{"compound": "orthorhombic WGe2SiO8", "space_group": "Immm", "system": "N-for-O substitution (NO) (next to 2 Ge and 1 W), dopant: N, 6.25%", "method": "DFT-PBE", "unit cell dimension a [Å]": 5.909, "b [Å]": 6.318, "cell parameter along the c axis [Å]": 6.385, "average distance from the dopant site to its 3 nearest neighbors [Å]": 1.890, "change in average atomic volume [%]": -0.057}
{"compound": "rhombohedral GeTe", "system": "neutral vacancy on the Te sublattice (VTe), supercell size: 32 atoms, chemical potential limit: Ge-rich", "method": "DFT-PBE", "E_f [eV]": 2.11}
{"compound": "K2PtF6", "space_group": "P-3m1", "system": "(10-10) surface, 5.1 Å film", "method": "DFT-PBE", "ionization potential [eV]": 5.56}
{"compound": "theta-Al2O3", "system": "neutral vacancy on the Al sublattice (VAl) (4-fold site), supercell size: 30 atoms, chemical potential limit: Al-rich", "method": "DFT-PBEsol", "E_f [eV]": 12.39}
{"compound": "(100) orthorhombic ZrTiSi2 surface", "space_group": "Pmn2_1", "system": "film 7.4 angstroms in thickness", "method": "DFT (LDA)", "work function [eV]": 3.98}
{"compound": "(11-20) hexagonal NaGeN surface", "space_group": "P6_3mc", "system": "film 6.2 angstroms in thickness", "method": "PBE+D3", "electron affinity χ [eV]": 2.12}
{"compound": "trigonal H2NiO2", "space_group": "P-3m1", "system": "nanosheet, 2 ML", "method": "rev-vdW-DF2", "magnetization M [μ_B/atom]": 0.40}
{"compound": "B4 MgO", "system": "neutral Li interstitial (Li_i), supercell size: 48 atoms, chemical potential limit: O-rich", "method": "DFT-r2SCAN", "E_f [eV]": 2.00}